{"formula": "the gas-phase addition OsO4 + SiH2Cl2 → OsO3(SiH2ClO)Cl", "xc": "ωB97X-D3(BJ)", "q_Hirshfeld(Os) in the product [e]": 0.92, "q_Hirshfeld(Si) in the product [e]": 0.37}
{"formula": "monoclinic zirconia", "case": "Mo_Zr center, charge +1, spin 1/2, about C1 symmetry, nucleus: Zr with 7 O at 2.03 to 2.28 Å, 3.32 Å from the atom with the most spin", "xc": "PBEsol on HSE06 geometries", "remark": "hardly checked against measurements for such a metal; the isotropic part lacks core polarization", "b(⁹¹Zr) (axial hf coupling, A∥ = a + 2b) [MHz]": -0.70}
{"formula": "ZrCl4/fluorinated hexagonal La2O3(0001), 15.0 nm⁻² F", "case": "not dissociated, surface concentration 0.83E14 cm-2", "xc": "rev-vdW-DF2//r2SCAN+rVV10", "remark": "not checked against measurements; one of several forms of this termination; the surface is metastable, as it has a lower form; a bond of the surface opens", "adsorption energy, negative when adsorption is favourable [eV]": -1.38}
{"formula": "the reaction CCHCHCCHC* → CHCCHCHC* + C* on Mo/Si-terminated tetragonal MoSi2(110)", "xc": "r2SCAN+rVV10//rev-vdW-DF2", "remark": "the same calculation in rev-vdW-DF2 missed its lab check", "barrier height from the adsorbed reactant to the transition state [eV]": 1.74}